Computed values

CaAg₂In (Fm3̄m); PET-MAD-S 1.6 (machine-learned potential); lowest q = 0 optical phonon frequency ν_opt (minus sign if imaginary): 73.82 cm⁻¹